GaMg₆Ba₂Si₂ (Cm)
functional: DFT (r2SCAN)
⟨d_NN⟩ (Ga site, 5-fold coordination): 2.816 angstrom